| Formula | Functional | log10 of the oxide selectivity |
|---|---|---|
| SiMe(C(F)(F)C(F)(F)F)2(N(C)C(C)(C)C), 100 °C | B3LYP-D3(BJ) energies with OrbMol vibrations in transition-state theory | 9.94 |
| Ge(CH3)3(NHCH3) (T = 200 °C) | B3LYP-D3(BJ) saddle energies with OrbMol vibrations in transition-state theory | 9.52 |